DFT-r2SCAN gives a chromium interstitial defect in ordered Ga0.125Al0.875N (Cm, monoclinic) (ordered phase of the alloy) a distance from the Cr atom to its nearest neighbour, N (charge -2) of 1.94 Å.

rev-vdW-DF2 predicts that the reaction Ni(CH2CHCH2)(Cp)* → Ni(CH2CHCH)(Cp)* + H* on Ni-terminated δ-Ni2Si(100) (axes b < a < c) precovered with 13.4 Si per nm² (1.05 nm² surface supercell) (remark: the surface itself rearranges) has a C-H distance in the transition state (breaking bond) of 1.59 Å, a magnitude of the transition state's imaginary frequency (rigid slab) of 1340 cm-1, a net Bader charge on the adsorbate in the transition state of -0.89 e and a zero-point correction to the forward barrier of -0.20 eV.

harmonic transition-state theory on optB88-vdW//rev-vdW-DF2 gives dissociation of adsorbed SiH3Cl into SiH3* and Cl* on Si-terminated Mo3Si(110) bearing 3.0 CO per nm² (1.35 nm² surface supercell) (remark: the same calculation in rev-vdW-DF2 missed its lab check on clean surfaces' barriers) a log10 of the forward rate constant in s⁻¹ (200 °C) of 10.0, a log10 of the forward rate constant in s⁻¹ (300 °C) of 10.4, a log10 of the forward rate constant in s⁻¹ (400 °C) of 10.8, a log10 of the backward rate constant in s⁻¹ (300 °C, per site at unit coverages) of 10.5 and a log10 of the reaction probability per collision from the gas (300 °C, if the layer doesn't block it) of 0.0.

DFT-r2SCAN predicts that Si3Ge (P-4m2) doped with gallium to 1.9×10²⁰ cm⁻³ (1.56% of the germanium sites) (periodically doped ordered alloy, neutral impurities, r2SCAN cell parameters from before doping, excluding SOC) (remark: not checked against measurements) has an energy of the conduction valley at 0.33 of the way from Γ to Z relative to the band edge (undoped host) of 0.189 eV and a change on doping in the energy of the conduction valley at 0.33 of the way from Γ to Z relative to the band edge of -0.003 eV.

DFT-r2SCAN gives amorphous indium zinc oxide (In:Zn = 2:1 in atomic ratio) with interstitial oxygen (charge q = -1, O bound to two Zn atoms at 1.91 and 1.99 Å and one In atom at 2.14 Å) (remark: a learned potential made the glass) a Bader charge of that O of -1.09 e.

r2SCAN+rVV10 gives CO on clean 4H-SiC(11-20) (not dissociated, surface concentration 0.93E14 cm-2) a deformation energy of the surface of 1.48 eV, a deformation energy of the adsorbate of 1.88 eV, an interaction energy of the deformed adsorbate and surface of -4.75 eV, a nonlocal dispersion term of the adsorption energy of -0.16 eV, a zero-point energy change on adsorption of 0.12 eV and a highest harmonic wavenumber of the adsorbate of 1410 cm-1.

harmonic transition-state theory on rev-vdW-DF2 gives the reaction Al(CH3CH(CH2)CH3)3* → Al(CH3CH(CH2)CH3)2* + CH3CH(CH2)CH3* on Al-terminated RuAl(100) precovered with 1.9 CH3CH(CH2)CH3 per nm² (1.61 nm² surface supercell) (remark: this method missed its lab check on clean surfaces' barriers; may be too fast, as any rise to the separated fragments isn't counted) a log10 of the forward rate constant in s⁻¹ (200 °C) of 5.0, a log10 of the forward rate constant in s⁻¹ (300 °C) of 6.5 and a log10 of the forward rate constant in s⁻¹ (400 °C) of 7.5.

r2SCAN ΔSCF on r2SCAN+rVV10 geometries predicts that a C atom (in CO; bonded to O, and to 2 Si of the surface) of reacted CO (inserted into a surface Si-Si bond) on bare Si(111) reconstructed 2×2 with adatoms and rest atoms (areal coverage of 0.65 per square nanometer) (remark: the real surface's full reconstruction is left out; other products may be lower; less sure, as electrons probably drifted into a level that the hole pulls down) has a core-level C 1s binding energy (from the vacuum level of the adsorbate-free surface, calibrated to one measured line) of 290.41 eV.